With r2SCAN, we obtain for Ba2SrO3 [P-3m1] a mean force-constant self-term for Ba of 93 N/m, a mean force-constant self-term for Sr of 98 N/m and a mean force-constant self-term for O of 64 N/m.

With r2SCAN, we obtain for KGa<sub>3</sub> [I-4m2] a mean force-constant self-term for K of 24 N/m and a mean force-constant self-term for Ga of 99 N/m.